Simulation summary

Ga4Ba3O9 (R-3m, No. 166); DFT-PBEsol; volume: 12.6 Å3/atom
SiP (I4mm, No. 107); DFT-r2SCAN; theoretical density: 3.063 g/cm3; average nearest-neighbor distance: 2.301 Å; a: 3.405 Å; c lattice constant: 5.524 Å; Si-site bond length averaged over the 5 nearest neighbours: 2.421 Å; vs measured: SiP (Cmc21): density 2.4 g/cm³ (powder)
PtMnTiHf (P4mm, No. 99); DFT-PBEsol (remark: without LO-TO splitting); highest Γ-point phonon frequency: 314 1/cm
Na2RbP (Pmmn, No. 59); TASK; CBM effective mass: 0.28 m₀
AlAg8 (I4/mmm, No. 139), ε_biax = +1.5% in the (110) plane; SevenNet-l3i5 (machine-learned potential); min. optical phonon freq. at Γ (imag. as negative): 70.55 1/cm
Y2Hf2O7 (C2/m); BLYP (remark: doubtful: it includes the strain energy of another functional's geometry); enthalpy of formation: -3.75 eV atom⁻¹
Ca4SeTe3 (Cmmm), +3% uniaxial strain along [010], other dimensions held; DFT-PBEsol; strain energy: 7.246 meV/atom; stress along the uniaxial loading direction (positive for tension): 2.449 GPa
Ba3Mg2 (P-3m1); DFT-PBEsol; computed energy band gap: 0.00 eV
Ga2SSe2 (Imm2, No. 44); DFT-PBEsol; enthalpy of formation: -0.59 eV atom⁻¹
SnPt3Ca2 (R-3m, No. 166); DFT-r2SCAN; enthalpy of formation: -0.97 eV atom⁻¹
PdY (Cmcm, No. 63); DFT-HSE06; min. optical phonon freq. at Γ (imag. as negative): 91.09 1/cm
Y2BaS2Se2 (Cccm, No. 66); MACE-MPA-0 (machine-learned potential); enthalpy of formation: -1.85 eV atom⁻¹
Pt2Ta (Cmcm, No. 63); DFT-PBEsol; electrical resistivity at 300 K: 22.4 μΩ-cm
W4SiC3 (Fmm2, No. 42); OFR2; enthalpy of formation: 0.12 eV atom⁻¹
Al5RuTaTi (P4/mmm, No. 123); DFT-r2SCAN; a: 3.805 Å; c lattice constant: 8.437 Å; theoretical density: 6.319 g/cm3; average nearest-neighbor distance: 2.690 Å
PbSn3S8 (R-3, No. 148); DFT-r2SCAN; computed energy band gap: 0.29 eV